Cs3Cu2O3 (I4/mmm) by r2SCAN -> net moment 0.12 μB/atom
BiTh2O2 (I4/mmm, tetragonal) by HSE06 -> net moment 0.20 μB/atom
Cu7Rh2O8 (C2/m, monoclinic) by r2SCAN -> net moment 0.00 μB/atom
AlRuO4 (P21/c, monoclinic) by r²SCAN+rVV10 -> net moment 0.00 μB/atom